Calculations on CHCC adsorbed on the Ir(211) surface with rev-vdW-DF2 yield a d(C_ads–Ir_surf), shortest of 2.02 Å, a max. C-C bond length (adsorbate) of 1.39 Å and a C-H bond length of the adsorbed species of 1.09 Å.